Within r²SCAN+rVV10 and r²SCAN, In5P3S3 [Pmm2, no. 25] (remark: signs depend on the cell's orientation) is found to have a piezoelectric constant d15 of -4.2 pC/N, a piezoelectric constant d24 of -16.6 pC/N, a piezoelectric constant d31 of 1.1 pC/N, a piezoelectric constant d32 of -2.0 pC/N and a piezoelectric constant d33 of 0.9 pC/N. Within r2SCAN meta-GGA, RhSi3P2 [P1] (remark: signs depend on the cell's orientation) is found to have a piezoelectric constant d31 of 0.0 pC/N, a piezoelectric constant d32 of -0.1 pC/N, a piezoelectric constant d33 of -0.1 pC/N, a piezoelectric constant d34 of -0.9 pC/N, a piezoelectric constant d35 of -0.5 pC/N and a piezoelectric constant d36 of -0.5 pC/N. Within r²SCAN+U+rVV10 and HSE06, VMoO5 [Cm] (remark: signs depend on the cell's orientation) is found to have a piezoelectric constant d11 of 2.7 pC/N, a piezoelectric constant d12 of 3.6 pC/N, a piezoelectric constant d13 of -10.6 pC/N, a piezoelectric constant d15 of 2.0 pC/N, a piezoelectric constant d24 of 2.8 pC/N and a piezoelectric constant d26 of -2.5 pC/N. Within r²SCAN+rVV10 and r²SCAN, Ag3In2GaSe6 [C2, no. 5] (remark: signs depend on the cell's orientation) is found to have a piezoelectric constant d34 of 20.5 pC/N and a piezoelectric constant d36 of 0.0 pC/N. AlAs3O9 [Cc, no. 9] was studied in r2SCAN meta-GGA (remark: signs depend on the cell's orientation), where its piezoelectric constant d11 equals -0.5 pC/N, its piezoelectric constant d12 equals 1.0 pC/N, its piezoelectric constant d13 equals -0.2 pC/N, its piezoelectric constant d15 equals -0.3 pC/N, its piezoelectric constant d24 equals -3.0 pC/N and its piezoelectric constant d26 equals 1.2 pC/N. Within r²SCAN+U and HSE06, ZnFeSn2O6 [P1, no. 1] (remark: signs depend on the cell's orientation) is found to have a piezoelectric constant d31 of 0.5 pC/N, a piezoelectric constant d32 of -1.7 pC/N, a piezoelectric constant d33 of -2.1 pC/N, a piezoelectric constant d34 of -1.9 pC/N, a piezoelectric constant d35 of -9.7 pC/N and a piezoelectric constant d36 of -1.7 pC/N. Within r2SCAN meta-GGA, Sr3AlSbO7 [I4mm, no. 107] (remark: signs depend on the cell's orientation) is found to have a piezoelectric constant d15 of -5.2 pC/N, a piezoelectric constant d31 of 4.4 pC/N and a piezoelectric constant d33 of -19.9 pC/N. Within r2SCAN meta-GGA, Ca2MoO5 [C2, no. 5] (remark: signs depend on the cell's orientation) is found to have a piezoelectric constant d34 of -1.1 pC/N and a piezoelectric constant d36 of -1.6 pC/N. ordered MgSnAs0.5P1.5 [C2, no. 5] was studied in r²SCAN+rVV10 and r²SCAN (remark: signs depend on the cell's orientation), where its piezoelectric constant d34 equals 2.3 pC/N and its piezoelectric constant d36 equals 1.8 pC/N. Within r2SCAN meta-GGA, ScIn(AsO4)2 [I-4m2, no. 119] (remark: signs depend on the cell's orientation) is found to have a piezoelectric constant d15 of -3.5 pC/N and a piezoelectric constant d31 of 0.3 pC/N. Within r2SCAN meta-GGA, Ca5Ga6O14 [Cmc21] (remark: signs depend on the cell's orientation) is found to have a piezoelectric constant d15 of -1.1 pC/N, a piezoelectric constant d24 of -2.2 pC/N, a piezoelectric constant d31 of 0.9 pC/N, a piezoelectric constant d32 of -0.8 pC/N and a piezoelectric constant d33 of 0.1 pC/N. NaBaP [P-62m] was studied in r²SCAN+rVV10 and r²SCAN (remark: signs depend on the cell's orientation), where its piezoelectric constant d11 equals 0.8 pC/N. Within r2SCAN meta-GGA, Pb5Zr4TiO15 [Cm] (remark: signs depend on the cell's orientation) is found to have a piezoelectric constant d11 of 27.7 pC/N, a piezoelectric constant d12 of 7.2 pC/N, a piezoelectric constant d13 of -22.3 pC/N, a piezoelectric constant d15 of 10.7 pC/N, a piezoelectric constant d24 of -41.7 pC/N and a piezoelectric constant d26 of 121 pC/N. Within r²SCAN+rVV10 and r²SCAN, CuAu-ordered Ga2SbAs [P-4m2] (remark: signs depend on the cell's orientation) is found to have a piezoelectric constant d15 of -5.4 pC/N and a piezoelectric constant d31 of -2.6 pC/N. Within r²SCAN+rVV10 and r²SCAN, In2AlAsSe3 [Cm, no. 8] (remark: signs depend on the cell's orientation) is found to have a piezoelectric constant d31 of -2.0 pC/N, a piezoelectric constant d32 of -0.3 pC/N, a piezoelectric constant d33 of -0.9 pC/N and a piezoelectric constant d35 of 6.7 pC/N. Within r²SCAN and HSE06, MgPt3(SO4)6 [R3, no. 146] (remark: signs depend on the cell's orientation) is found to have a piezoelectric constant d11 of 1.3 pC/N, a piezoelectric constant d14 of -1.2 pC/N, a piezoelectric constant d15 of -1.6 pC/N, a piezoelectric constant d22 of -0.1 pC/N, a piezoelectric constant d31 of -1.4 pC/N and a piezoelectric constant d33 of 5.3 pC/N. Within r²SCAN+U and HSE06, Mn2FeWO6 [P1, no. 1] (remark: signs depend on the cell's orientation) is found to have a piezoelectric constant d31 of 1.1 pC/N, a piezoelectric constant d32 of -1.9 pC/N, a piezoelectric constant d33 of -6.3 pC/N, a piezoelectric constant d34 of -3.9 pC/N, a piezoelectric constant d35 of -1.8 pC/N and a piezoelectric constant d36 of 0.7 pC/N. Within r2SCAN meta-GGA, BiCuMo2O8 [P1, no. 1] (remark: signs depend on the cell's orientation) is found to have a piezoelectric constant d11 of 0.7 pC/N, a piezoelectric constant d12 of 3.5 pC/N, a piezoelectric constant d13 of -8.2 pC/N, a piezoelectric constant d14 of -1.3 pC/N, a piezoelectric constant d15 of -13.0 pC/N and a piezoelectric constant d16 of -3.6 pC/N. Within r²SCAN+rVV10 and r²SCAN, ZnIn2Se3S [P1, no. 1] (remark: signs depend on the cell's orientation) is found to have a piezoelectric constant d11 of 0.5 pC/N, a piezoelectric constant d12 of -0.3 pC/N, a piezoelectric constant d13 of -0.3 pC/N, a piezoelectric constant d14 of 6.7 pC/N, a piezoelectric constant d15 of 1.5 pC/N and a piezoelectric constant d16 of 0.3 pC/N. Within r²SCAN and HSE06, Cu2Mg(PO4)2 [P1, no. 1] (remark: signs depend on the cell's orientation) is found to have a piezoelectric constant d31 of -0.5 pC/N, a piezoelectric constant d32 of -1.3 pC/N, a piezoelectric constant d33 of 0.2 pC/N, a piezoelectric constant d34 of 1.4 pC/N, a piezoelectric constant d35 of 2.7 pC/N and a piezoelectric constant d36 of -0.1 pC/N. Within r2SCAN meta-GGA, ordered In0.5Al0.5N [I-42d, no. 122] (remark: signs depend on the cell's orientation) is found to have a piezoelectric constant d14 of 4.5 pC/N and a piezoelectric constant d36 of 5.0 pC/N. Within r2SCAN meta-GGA, Ba2RuO5 [I4mm, no. 107] (remark: signs depend on the cell's orientation) is found to have a piezoelectric constant d15 of -12.6 pC/N, a piezoelectric constant d31 of 0.3 pC/N and a piezoelectric constant d33 of -15.4 pC/N. Ho2Ge2O7 [P4_12_12, no. 92] was studied in r2SCAN meta-GGA (remark: signs depend on the cell's orientation), where its piezoelectric constant d14 equals -1.9 pC/N. ordered Ba0.5Ca0.5Ga2O4 [Imm2, no. 44] was studied in r2SCAN meta-GGA (remark: signs depend on the cell's orientation), where its piezoelectric constant d15 equals 6.7 pC/N, its piezoelectric constant d24 equals -0.6 pC/N, its piezoelectric constant d31 equals 3.4 pC/N, its piezoelectric constant d32 equals 3.9 pC/N and its piezoelectric constant d33 equals -10.6 pC/N.